Calculated properties

r2SCAN + T-matrix and Boltzmann transport predicts that a Ta-for-C substitution (Ta$_{C}$) in 4H-SiC (4H, C(k) site, q = +3, off-center Ta (vacancy-interstitial-like), no phonon-carrier scattering, n$_{def}$ = 1×10²⁰ cm⁻³, orientational average) (remark: this method missed its lab check on dopants that give free carriers; the defect's scattering is probably a little low) has a lattice thermal conductivity at 300 K (with only the defect's force-constant change) of 167 W/(m K).